[PBEsol] monoclinic HfO2 (remark: doubtful: it includes the strain energy of another functional's geometry): ΔE vs. fluorite phase = -60.17 meV/atom
[PBE] ZrO2 (No. 29): ΔE vs. fluorite phase = -46.74 meV/atom